Computed values

crystal & symmetry & system & method & result \\
\hline
rhombohedral Cu3Au3Nb2Se8 & No. 160 & - & r2SCANh & volume 25.3 Å³ per atom \\
Ga3Ge2AsSe3 & P21 & - & r2SCANh & computed band gap Eg 1.89 eV \\
tetragonal Na2TlW2Mo2O12 & No. 115 & - & r²SCAN & net magnetic moment μ 0.00 Bohr magnetons per atom \\
BaPd2O4 & I41/a & - & r²SCAN & incompressibility 98 GPa \\
SrPb2SeS2 & Immm & - & r2SCAN+rVV10 & incompressibility 55 GPa \\
tetragonal KCu3O4 & No. 123 & - & r2SCAN+U & net magnetic moment μ 0.00 Bohr magnetons per atom \\
cubic LiZnP (lithium zinc phosphide) & No. 216 & temperature: 300 & Boltzmann equation in PET-MAD, on a structure that the potential relaxed and DFT didn't & MLIP-BTE fraction of phonon thermal conductivity arising from intermode tunneling at 300 K 1.30 %; relative weight of the four-phonon channel in the scattering of phonons that carry heat, from MLIP-based Boltzmann transport at 300 K 7.1 %; phonon mean free path at 50% cumulative lattice thermal conductivity at 300 K (BTE, machine-learning potential) 122.7 nm; κL along a at 300 K (MLIP, BTE) 9.67 W m⁻¹ K⁻¹; MLIP-BTE κl ∥ b at 300 K 9.67 W m⁻¹ K⁻¹; κL,c(300 K) from MLIP + phonon BTE 9.67 W m⁻¹ K⁻¹ \\
orthorhombic Mg3HfNi8Ga4 & No. 47 & - & r2SCAN, Reuss's bound at 300 K & bulk modulus in the Reuss approximation at T = 300 K from the r2SCAN meta-GGA 135.1 GPa \\